Computed values

Q: What does revPBE give for tetragonal O4VYb [I4_1/amd]?
A: The spin magnetic moment of Yb is 0.80 μB.

Q: What does revTPSS give for YbP [Fm-3m]?
A: The spin magnetic moment of Yb is 0.29 μB.
Measurements on it find an ordered moment of 0.79 μB (for Yb).